DFT results

Formula; Symmetry; Case; Method; Remark; Result
GaAs (F-43m) with O replacing 1.56% of the As atoms (3.4×10²⁰ cm⁻³); -; periodic array of neutral dopants, at the undoped r2SCAN lattice, no spin-orbit coupling; TASK on r2SCAN geometries; not checked against measurements; "calculated mean energy of the impurity band in the gap (above the valence band edge) 1.19 eV; calculated bottom of the impurity band in the gap (above the valence band edge) 0.61 eV; calculated top of the impurity band in the gap (above the valence band edge) 1.34 eV; filling of the impurity band in the gap 50 %; share on O of the impurity band in the gap 8 %; share on O's neighbors of the impurity band in the gap 34 %"
beta-Si3N4; P63/m; interstitial H next to interstitial O, charge 0, spin 1/2, about C1 symmetry; PBEsol on HSE06 geometries; this charge is never the stable one; "net spin on all the H atoms 0.02 electrons; net spin on all the N atoms 0.46 electrons; net spin on all the O atoms 0.51 electrons; net spin on all the Si atoms 0.01 electrons"
aqueous conversion of [RuF(OH)3(H2O)2]⁻ (octahedral, doublet) to [RuF(OH)3]⁻ (square planar, quartet); -; balanced by liquid water; r2SCAN-D4/SMD//B3LYP-D4 with no outer waters; not checked against measurements; standard Gibbs energy change at 25 °C -41.9 kJ/mol
amorphous In-Ga-Zn oxide (In:Ga:Zn = 2:1:1); -; "O atom (bonded to 1 In, 1 Ga and 1 Zn; 2.74 Å from the defect) at an O vacancy (charge +2; the missing O was bonded to 4 In; nearest metals In at 2.1 Å, In at 2.2 Å, In at 2.6 Å, In at 2.9 Å and In at 3.5 Å)"; r²SCAN; "such values missed their lab check; a learned potential made the glass"; "quadrupole coupling C_Q of ¹⁷O 3.01 MHz; field-gradient asymmetry η 0.77"